First-principles data

We ran DFT-r2SCAN on LaSn3SiP3S12 in P1 and found that its enthalpy of formation is -0.73 eV atom⁻¹.
When Th4C3As in R-3m is calculated with DFT-PBEsol, the enthalpy of formation is -0.55 eV atom⁻¹.
We ran r²SCAN+rVV10 on Ti2NbO in Cmmm and found that its enthalpy of formation is -1.46 eV atom⁻¹.
When RbKLiFeF6 in F-43m is calculated with DFT-r2SCAN, the enthalpy of formation is -2.97 eV atom⁻¹.
When Li3AuAl4Te8 in P-4 is calculated with DFT-r2SCAN, the enthalpy of formation is -0.73 eV atom⁻¹.
We ran DFT-r2SCAN on V2FeNiGe2 in P-4m2 and found that its enthalpy of formation is -0.29 eV atom⁻¹.
When SrFe2O4 in Cmc2_1 is calculated with DFT-r2SCAN, the enthalpy of formation is -2.16 eV atom⁻¹.
We ran B3LYP on Sc2SnO4 in Pnma and found that its enthalpy of formation is -2.99 eV atom⁻¹.
We ran DFT-r2SCAN on Sn4Bi in R-3m and found that its enthalpy of formation is 0.12 eV atom⁻¹.
When PaRhGe in Pnma is calculated with DFT-r2SCAN, the enthalpy of formation is -0.88 eV atom⁻¹.
We ran DFT-r2SCAN on Ta2Os3IrZn2 in P-4m2 and found that its enthalpy of formation is -0.34 eV atom⁻¹.
We ran r²SCAN+rVV10 on CdTe2 in P-42_1m and found that its enthalpy of formation is -0.28 eV atom⁻¹.
We ran DFT-r2SCAN on NiBe3 in Pm-3m and found that its enthalpy of formation is -0.26 eV atom⁻¹.
When MoSi2-type Zr2Pd is calculated with DFT-r2SCAN, the enthalpy of formation is -0.49 eV atom⁻¹.
When AgScSe2 in R3m is calculated with r²SCAN+rVV10, the enthalpy of formation is -1.26 eV atom⁻¹.
When magnesium dimolybdate (MgMo2O7) in C2/c is calculated with r²SCAN+U, the enthalpy of formation is -2.15 eV atom⁻¹.
When CeHfSbO6 in P-31c is calculated with DFT-HSE06, the enthalpy of formation is -2.81 eV atom⁻¹.
We ran DFT-r2SCAN on CaAlB3O7 in Cmme and found that its enthalpy of formation is -2.96 eV atom⁻¹.
When W3O6(P2O7) in P-62m is calculated with DFT-PBEsol, the enthalpy of formation is -2.21 eV atom⁻¹.
When Co13Al11 in P4/mmm is calculated with DFT-r2SCAN, the enthalpy of formation is -0.47 eV atom⁻¹.
We ran DFT-r2SCAN on Pd6ZnBi in P4/mmm and found that its enthalpy of formation is -0.29 eV atom⁻¹.
When TlGeS in P-3m1 is calculated with r²SCAN+rVV10, the enthalpy of formation is -0.28 eV atom⁻¹.
When CuAu-type NaBi is calculated with r²SCAN+rVV10, the enthalpy of formation is -0.40 eV atom⁻¹. In the lab, it shows a formation enthalpy of -15.6 kcal/mol (298 K).
We ran DFT-r2SCAN on Pt4ZnSi3 in Pm and found that its enthalpy of formation is -0.70 eV atom⁻¹.
When Cu7AuAl16 in Fm-3m is calculated with DFT-r2SCAN, the enthalpy of formation is -0.24 eV atom⁻¹.
We ran r²SCAN+U+rVV10 on Pb2CdMnS2Br4 in C2/m and found that its enthalpy of formation is -1.00 eV atom⁻¹.
We ran r²SCAN+rVV10 on HfTi2O6 in I4_1/amd and found that its enthalpy of formation is -3.51 eV atom⁻¹.
We ran DFT-r2SCAN on NaCuGa2Te4 in I-42m and found that its enthalpy of formation is -0.45 eV atom⁻¹.
When SrAg2SiS4 in I-42m is calculated with DFT-r2SCAN, the enthalpy of formation is -1.02 eV atom⁻¹.
When GaP2 in Cmc2_1 is calculated with DFT-r2SCAN, the enthalpy of formation is -0.23 eV atom⁻¹.
When LaGaSnO5 in Pbam is calculated with DFT-r2SCAN, the enthalpy of formation is -2.54 eV atom⁻¹.
We ran DFT-r2SCAN on HfIr6InB in P4/mmm and found that its enthalpy of formation is -0.55 eV atom⁻¹.